DFT results

* hexagonal Ca₂MnAl₃ (P6₃/mmc), (101̄1) surface: r²SCAN surface energy per unit area 1.06 J m⁻²
* SbBr2Cl9 (P-1), (11-1) surface: r2SCAN+rVV10 (remark: perhaps lowered by a distortion) surface energy per unit area 0.14 J m⁻²
* tetragonal Al₂SiSe (I4̄2d), (101) surface: r²SCAN (remark: may be polar) surface energy per unit area 0.91 J m⁻²
* Lu2Fe3Co4B3 (P6/mmm), (0001) surface: r²SCAN surface energy per unit area 2.29 J m⁻²
* Cu3In3Ga2P2S6 (I-42m), (211) surface: r2SCAN+rVV10 surface energy per unit area 0.90 J m⁻²
* orthorhombic potassium ferrite (Pbca), (102) surface: r²SCAN surface energy per unit area 0.90 J m⁻²
* hexagonal cadmium polonide (P6₃mc), (112̄0) surface: GGA-PBEsol surface energy per unit area 0.19 J m⁻²
* rhombohedral CaFeSn(PO₄)₃ (R3c), (101̄4) surface: r2SCAN+U (remark: may be polar) surface energy per unit area 0.83 J m⁻²
* cubic Ca₃Co₃Fe₂O₁₂ (Ia3̄d), (110) surface: r2SCAN+U surface energy per unit area 1.08 J m⁻²
* monoclinic trisodium borate (P2₁/c), (010) surface: r²SCAN surface energy per unit area 0.59 J m⁻²
* VPdSi (Pnma), (001) surface: r²SCAN surface energy per unit area 2.08 J m⁻²
* β-germanium(IV) nitride, (123̄0) surface: r²SCAN surface energy per unit area 2.02 J m⁻²